Cu₃CdSbS₅ (#143) was studied in r2SCAN+rVV10, where its heat of formation equals -0.35 eV per atom. ScTi₂Mn (#123) was studied in r2SCAN, where its heat of formation equals -0.05 eV per atom. LiMgTi₄V₂N₈ (#21) was studied in PBEsol, where its heat of formation equals -1.49 eV per atom. CrNiSi₂ (#12) was studied in r2SCAN, where its heat of formation equals -0.28 eV per atom. NaAl₂₂As₁₃Te₁₄ (#216) was studied in HSE06, where its heat of formation equals -0.58 eV per atom. Within r2SCAN+rVV10, GeWO5 (P-1) is found to have a heat of formation of -2.09 eV per atom. Pt₂TiGe (#139) was studied in r2SCAN, where its heat of formation equals -0.66 eV per atom. When NbO2 (I41/a) is measured, the formation enthalpy is -796.2 kJ/mol (298 K). Within r2SCANh, NbO₂ (#86) is found to have a heat of formation of -2.69 eV per atom. Within r2SCAN, Cr (Pm-3n) is found to have a heat of formation of 0.35 eV per atom. Ba₂WS₅ (#14) was studied in r2SCAN, where its heat of formation equals -1.52 eV per atom. Within r2SCAN, TiVSi₄ (#181) is found to have a heat of formation of -0.48 eV per atom. TiAlAs₂ (#58) was studied in r2SCAN+rVV10, where its heat of formation equals -0.76 eV per atom. Sc₃GeSe₂ (#71) was studied in r2SCAN, where its heat of formation equals -1.60 eV per atom. TiSeF₈ (#114) was studied in r2SCAN+rVV10, where its heat of formation equals -2.75 eV per atom. Within r2SCAN+rVV10, Sn₂BiF (#190) is found to have a heat of formation of -0.75 eV per atom. HgSb₂ (#98) was studied in r2SCAN+D4, where its heat of formation equals 0.07 eV per atom.